First-principles data

Q: What does r2SCAN+rVV10 give for a surface Si atom (bonded to 3 Si, and to Cu of the adsorbate; 0.1 Å below the adsorbate-free surface's top heavy atom) beside the adsorbed product of the step Si-H* + Cu(dmap)2 → Si-Cu(dmap)* + Hdmap (dmap = 1-dimethylamino-2-propoxo) on Si(100)-(2×1):H with H–Si–Si–H dimers (0.85 nm⁻² coverage) (remark: the product may have lower forms)?
A: The shortest bond length Si-Si is 2.32 Å, the longest bond length Si-Si is 2.43 Å and the bond length Si-Cu (to the adsorbate) is 2.20 Å.

Q: What does r2SCAN+rVV10 on rescaled r2SCAN geometries give for P trapped at a vacancy of W in WC (P-6m2) (P next to 3 C and 1 W) (remark: not checked against measurements; the small cell strains the interstitial, raising its energy)?
A: The binding energy of interstitial P to the vacancy (positive if they attract, without zero-point energy) is 6.96 eV and the binding energy of interstitial P to the vacancy (positive if they attract, with zero-point energy from r2SCAN) is 7.01 eV.

Q: What does PBEsol on HSE06 geometries give for a palladium-for-silicon substitution in beta-Si₃N₄ (P6₃/m, #176) (charge -3, spin 1/2, about C1 symmetry, nucleus: N with 3 Si at 1.68 to 2.12 Å and 1 Pd at 2.06 Å, 2.06 Å from the atom with the most spin)?
A: The isotropic ¹⁴N hyperfine coupling a is 0.78 MHz, the axial ¹⁴N hyperfine coupling b (A∥ = a + 2b) is 2.30 MHz, the quadrupole coupling eQVzz/h of ¹⁴N is 1.07 MHz and the net spin on the atom (in its Voronoi cell) is 0.042 electrons.

Task: estimate the r2SCAN on r2SCAN+rVV10 geometries result for reacted CF2 (split into C (on N and Ta) and 2 × F (on Ta)) on distorted form of the adsorbate-free c-TaN(100) surface (0.65 nm⁻² coverage) (remark: the thin slab distorts; the surface is metastable, as it has a lower form; other products may be lower).
Answer: work function with the adsorbate 3.99 eV

Task: estimate the transition-state theory on r2SCAN+rVV10 result for the reaction Ge-Se + HCl → Ge-Cl + H-Se of one molecule with one Ge-Se bond in GeSe with an amorphous structure (attack on Ge bonded to 4 Se, cleaving one typical 2.4 Å bond to Se that bridges 2 Ge at 98°) (remark: not checked against measurements; a learned potential made the glass; the highest of 2 saddles; rough, as the saddle's unstable mode wasn't resolved; a higher saddle may lie on the way; no tunnelling or back reaction).
Answer: log10 of the prefactor in s⁻¹ (including the zero-point term, 900 °C) 12.6

Q: What does r2SCAN meta-GGA give for V_Ti-mediated Pd_Ti diffusion in hexagonal close-packed Ti (path: the lowest for long-range travel within one plane) (remark: a rival form or path lies close; the same calculation in PBEsol missed its lab check)?
A: The lowest principal value of the saddle's elastic dipole less the ground state's orientation average (positive if it expands the crystal) is -2.8 eV, the middle principal value of the saddle's elastic dipole less the ground state's orientation average (positive if it expands the crystal) is -1.4 eV and the highest principal value of the saddle's elastic dipole less the ground state's orientation average (positive if it expands the crystal) is 4.0 eV.

Q: What does r2SCAN + Landauer transport give for interstitial O at the Σ3 (112)[1-10] symmetric tilt grain boundary in L12 Al3Sc (solute coverage of 1.22 nm⁻²) (remark: this method missed its lab check on pure metals' clean boundaries; may not be converged)?
A: The specific resistance added to the clean boundary's is -0.010 fΩ m², the specific resistance is 1.76 fΩ m², the mean electron reflection probability is 49.8 % and the Landauer conductance per area is 0.2821 ×10¹⁵ S/m².

Q: What does r2SCAN+rVV10 give for the reaction B-N + HBr → B-Br + H-N of one molecule with one B-N bond in sp²-bonded amorphous BN (at one 1.48 Å bond picked for a low product, with the attacked B bonded to 3 N, and the leaving N to 3 B at angles of 102° and 143° to the bond, before the molecule comes) (remark: the glass is a bond-switching model)?
A: The Bader charge of the attacked B is 2.28 e and the Bader charge of the leaving N is -2.26 e.

Q: What does HSE06 hybrid DFT give for As on Ge's site next to a vacancy of Ge in diamond-cubic Ge (Fd-3m) (at the measured lattice, charge -2, spin 1/2, about Cs symmetry, nucleus: Ge with 3 Ge at 2.48 to 2.53 Å, with the most spin, mean of 2 alike) (remark: probably depends on the cell's size; sensitive to the k-mesh; the isotropic part lacks core polarization)?
A: The isotropic ⁷³Ge hyperfine coupling a is -177 MHz and the axial ⁷³Ge hyperfine coupling b (A∥ = a + 2b) is -6.68 MHz.

Q: What does r2SCAN-D4//ωB97X-D3(BJ) give for the gas-phase dissociative electron attachment e⁻ + Co(CO)2(NO)(SMe2) → Co(CO)2(SMe2)⁻ + NO (remark: not checked against measurements; the double hybrid and the other functionals disagree)?
A: The thermochemical threshold energy at 0 K is 1.20 eV.

Task: estimate the harmonic transition-state theory on optB88-vdW//rev-vdW-DF2 result for SiH₂I* dissociation to SiH₂* + I* on the CoSi₂(110) surface exposing both Co and Si (remark: the same calculation in rev-vdW-DF2 missed its lab check on barriers).
Answer: log10 of the forward rate constant in s⁻¹ (200 °C) 11.8, log10 of the forward rate constant in s⁻¹ (300 °C) 11.9, log10 of the forward rate constant in s⁻¹ (400 °C) 12.0 and log10 of the backward rate constant in s⁻¹ (300 °C, per site at unit coverages) 10.6

Q: What does r2SCAN on HSE06 geometries give for a zirconium-for-yttrium substitution in bixbyite Y₂O₃ (charge 0, spin 1/2, on the Y site with 6 O at a mean 2.28 Å, about C3 symmetry, nucleus: O with 4 Y at 2.25 to 2.32 Å, 5.75 Å from the atom with the most spin, mean of 3 alike)?
A: The quadrupole coupling eQVzz/h of ¹⁷O is -1.09 MHz and the net spin on the atom (in its Voronoi cell) is 0.002 electrons.

Task: estimate the r2SCAN-D4/SMD//B3LYP-D4 result for H₃O⁺-mediated Si–O bond hydrolysis in Si(OSiH₃)F₂–OSiH₃ (SiO₂ cluster model) in aqueous solution (A-type (associative) path, +1 explicit H2O, 1 M etchant) (remark: this method missed its lab check; with so few waters the separated reactants lie too high, so the etchant seems too reactive).
Answer: Gibbs energy of the fourth intermediate relative to the separated reactants (adduct, 25 °C) 90.9 kJ/mol, Gibbs energy of the fifth intermediate relative to the separated reactants (adduct, 25 °C) 89.9 kJ/mol, Gibbs energy of the fourth transition state relative to the separated reactants (Si-O breaks, 25 °C) 90.9 kJ/mol and Gibbs energy of the product complex relative to the separated reactants (25 °C) 63.4 kJ/mol

Q: What does DD-PBE0 on HSE06 geometries give for a copper-for-lanthanum substitution in hexagonal La₂O₃ (charge +1, spin 1/2, about C1 symmetry, nucleus: La with 7 O at 2.33 to 2.78 Å, 2.78 Å from the atom with the most spin) (remark: a lower, rearranged state exists)?
A: The net spin on the atom (in its Voronoi cell) is -0.005 electrons.

Task: estimate the r2SCAN meta-GGA result for a regular As-As bond with an added O atom near the Al₂O₃/As-terminated GaAs(001) interface (1.0 Å below the upper Al₂O₃/As-terminated GaAs(001) interface (interface 1), in the GaAs) (remark: one site in one model; the passivant doesn't stay bonded at the defect; includes a wider rearrangement of the stack; not checked against measurements).
Answer: passivation reaction energy (negative if exothermic) exchanging atoms with O2 molecules (Fermi level at mid-gap of GaAs) -2.38 eV and passivation reaction energy (negative if exothermic) from H2O, releasing H2 (Fermi level at mid-gap of GaAs) 0.10 eV

Q: What does optB86b-vdW on r2SCAN geometries give for vacancy-assisted yttrium migration in Ru (P6₃/mmc, #194) (occupying the Ru lattice site, associated with a missing Ru atom) (remark: the same calculation in r2SCAN missed its lab check on differences between solutes)?
A: The activation energy of diffusion with equilibrium vacancies is 4.34 eV and the activation energy of diffusion at a fixed vacancy concentration is 1.40 eV.

Q: What does HISS give for tungsten at a substitutional site in C (Fd3̄m, #227) (total magnetic moment 1 μB for q = +1 and 2 μB for q = 0) (remark: this method missed its lab check)?
A: The transition level above valence band (+1/0) is 1.57 eV and the transition level below conduction band (+1/0) is 4.45 eV.

Q: What does PBE0-D3(BJ)/SMD//B3LYP-D4 give for Ge–Ge bond rupture on HF₂⁻ attack in aqueous medium (germanium represented by the cluster Ge(GeH₃)(OH)₂–GeH₃) (direct reaction in 1 M etchant without forming an adduct, 2 extra explicit solvent waters) (remark: this method missed its lab check)?
A: The Gibbs energy of the reactant complex relative to the separated reactants (25 °C) is 15.6 kJ/mol, the Gibbs energy of the first transition state relative to the separated reactants (Ge-F forms and Ge-Ge breaks, 25 °C) is 117.4 kJ/mol, the Gibbs energy of the intermediate relative to the separated reactants (with the bond broken and a new group on the center, 25 °C) is 106.2 kJ/mol, the Gibbs energy of the second transition state relative to the separated reactants (3 H transfers, 25 °C) is 119.5 kJ/mol and the Gibbs energy of the product complex relative to the separated reactants (25 °C) is 13.4 kJ/mol.

Task: estimate the harmonic transition-state theory on optB88-vdW//rev-vdW-DF2 result for the reaction Nb(CH3)3Cl2* → Nb(CH3)3Cl* + Cl* on Si-terminated NbSi2(10-12) precovered with 9.8 H per nm² (1.53 nm² cell) (remark: the same calculation in rev-vdW-DF2 missed its lab check on clean surfaces' barriers; the layer rearranges into a higher form than its reference, and a lower one may exist; the saddle has no imaginary mode on a rigid slab; the surface itself rearranges; may be too fast, as any rise to the separated fragments isn't counted).
Answer: log10 of the forward rate constant in s⁻¹ (200 °C) 8.5, log10 of the forward rate constant in s⁻¹ (300 °C) 9.4 and log10 of the forward rate constant in s⁻¹ (400 °C) 10.0

Q: What does DD-PBE0 on HSE06 geometries give for Cl on O's site next to Ge on Zr's site in monoclinic ZrO2 (P21/c) (charge 0, spin 1/2, on the O site with 3 Zr at a mean 2.09 Å, about C1 symmetry, nucleus: Ge with 4 O at 1.82 to 2.16 Å and 1 Cl at 2.43 Å, part of the defect and with the most spin) (remark: this charge is never the stable one; the isotropic part lacks core polarization)?
A: The isotropic ⁷³Ge hyperfine coupling a is -1115 MHz and the axial ⁷³Ge hyperfine coupling b (A∥ = a + 2b) is -11.3 MHz.

Q: What does HISS + one-dimensional multiphonon theory with HSE06 coupling give for an antimony-for-hafnium substitution in ordered Hf₀.₅Zr₀.₅O₂ (Pc, #7) (total magnetic moment 1 μB for q = -4 and 0 μB for q = -5) (remark: one charge is never the lowest (negative U); the same atoms are lower as another defect; an unsure charge correction; the carrier changes its orbital on the way; the repulsion is overstated; such values missed their lab check badly, and real capture can be far faster)?
A: The direct multiphonon capture cross-section at 300 K (electron capture at charge -4) is 5.8e-21 cm².

Q: What does LC-ωPBE-D3(BJ)/SMD//B3LYP-D4 give for the aqueous cleavage of the Si-O bond of Si(OSiH3)2(CH3)-OSiH3 (a cluster model of a low-k organosilicate) by water (helped by acetic acid) (associative pathway, 3 additional explicit waters, etchant concentration 1 mol/L) (remark: this method missed its lab check)?
A: The Gibbs energy of the reactant complex relative to the separated reactants (25 °C) is 22.8 kJ/mol, the Gibbs energy of the intermediate relative to the separated reactants (adduct, 25 °C) is 76.6 kJ/mol, the Gibbs energy of the second transition state relative to the separated reactants (Si-O breaks and 2 H transfers, 25 °C) is 91.7 kJ/mol and the Gibbs energy of the product complex relative to the separated reactants (25 °C) is 27.4 kJ/mol.

Q: What does transition-state theory with Eckart tunneling on CCSD(T)//ωB97X-D3(BJ) give for the gas-phase protolysis Pt(CH3O)Cl(CO)2 + CH3OH → Pt(CH3O)2(CO)2 + HCl (remark: the same calculation in ωB97M-V missed its lab check on rates; a lower saddle may exist; its basis overbinds saddles with such heavy atoms, so the barrier is probably too low)?
A: The log10 of the rate constant in cm³ molecule⁻¹ s⁻¹ (100 °C, high-pressure limit) is -22.8, the log10 of the rate constant in cm³ molecule⁻¹ s⁻¹ (200 °C, high-pressure limit) is -21.1, the log10 of the rate constant in cm³ molecule⁻¹ s⁻¹ (300 °C, high-pressure limit) is -19.9 and the log10 of the rate constant in cm³ molecule⁻¹ s⁻¹ (400 °C, high-pressure limit) is -19.1.

Task: estimate the GGA-PBEsol result for the Ni-decorated bcc Mo Σ11(332)[11̄0] symmetric tilt GB (solute coverage of 1.07 nm⁻²) (remark: the same calculation in r2SCAN missed its lab check).
Answer: segregation energy from its most stable site in bulk Mo (negative if bound) (most stable site) -1.40 eV